Computed values

ordered In₀.₅Al₀.₅As₀.₅Sb₀.₅ (Pm), Se_Sb center (next to 1 Al and 3 In), 1 out of 6
functional: r2SCAN+D3(BJ)-ATM
remark: doubtful
substitutional energy: -0.4 eV

SnAu₃Pd₄ (I4/mmm), (100) slab, 6.3 Å thick film
functional: PBEsol
calculated Eg: 0.0 eV

Y2TeS (R3m), (11-20) surface, 9.9 Å film
functional: WC
work function Φ: 3.2 eV

Ir₇Mn₄Ge₆ (Im3̄m), Ag_Ir center (6-fold site), 1 out of 14
functional: r2SCAN
remark: not the ground state
DOS within ~0.4 eV of EF: 0.418 states/eV per atom
degree of spin polarisation around EF: 8.43 %
total spin magnetic moment of the cell: 37.26 Bohr magnetons
highest spin moment of any atom: 4.317 Bohr magnetons

MgVSiO5 (Cc), neutral Mg vacancy, 32-atom cell
functional: r2SCAN
total spin magnetic moment of the cell: 2 Bohr magnetons
highest spin moment of any atom: 0.775 Bohr magnetons

Cu2ZnSiSTe3 (Cm), Cd substituting for Zn, 1 in 4
functional: evGW@r2SCAN
calculated widest gap in the density of states around EF: 0.858 eV
calculated HOMO-LUMO energy gap ΔEHL: 0.858 eV

Sr2AgCu3Sb4 (P-4m2), neutral Cu vacancy (4-fold site), 30-atom cell
functional: r2SCAN+SOC
DOS within ~0.4 eV of EF: 0.342 states/eV per atom

Sc3Al2As3Se3 (Pmm2)
functional: r2SCAN
formation enthalpy: -1.1 eV/atom

ordered Hf₀.₁₂₅Zr₀.₈₇₅N (P6̄m2), C_N center (site 2 of 4), with 12.5% carbon
functional: PBEsol
DOS within ~0.4 eV of EF: 0.262 states/eV per atom

AlOCl, atomically thin sheet
functional: HSE06
valence band maximum below the vacuum level: 9.1 eV

ScInLa2Se6 (Pm)
functional: rev-vdW-DF2
remark: doubtful: it includes the strain energy of another functional's geometry
formation enthalpy: -1.5 eV/atom

InLaOSe₂ (Aem2)
functional: LDA
calculated widest gap in the density of states around EF: 0.943 eV
calculated HOMO-LUMO energy gap ΔEHL: 0.943 eV